DFT results

crystal & symmetry & case & functional & remark & result \\
\hline
NiAgCu$_2$ & I4/mmm, #139 & neutral point defect $\mathrm{H_{i}}$, 32-atom supercell, elemental reference states & DFT-PBEsol & - & formation energy 0.06 eV \\
Sc$_5$SiS$_4$ & I4/m, #87 & (110) surface, film thickness 11.6 Å & DFT-PBEsol & - & DOS within ~0.2 eV of E$_F$ 0.487 states/eV per atom \\
AgZn$_2$GaTe$_4$ & Pm, #6 & - & LDA+U & - & volume per atom 28.0 Å³/atom \\
delta-AuSn & P63/mmc & Si substituting for Sn, 12.5% Si & DFT-r2SCAN & - & lattice parameter a 4.308 Å; cell length c 5.586 Å; ⟨d⟩ from the doped site to its 6 NNs 2.644 Å; ΔV$_{atom}$/V$_{atom}$ -2.898 % \\
TiNb2Ru3 & P4/mmm & - & OFR2 & - & DOS within ~0.4 eV of E$_F$ 0.919 states/eV per atom \\
Hf$_4$Zr$_4$Ir$_4$Co$_3$Ni & P$\bar{4}$3m, #215 & - & HSE12s & not the ground state & DOS within ~0.4 eV of E$_F$ 0.437 states/eV per atom; spin polarization near E$_F$ 22.61 %; maximum site-projected spin moment 1.992 μ_B \\
CoNi$_2$Sn$_4$ & C2/m, #12 & (001) surface, film thickness 5.0 Å & DFT-HSE06 & doubtful & work function φ 4.16 eV \\
BaSiF$_6$ (barium hexafluorosilicate) & R$\bar{3}$m, #166 & (11$\bar{2}$0) surface, film thickness 10.8 Å & HSEsol+SOC & - & theoretical smallest direct gap 9.221 eV \\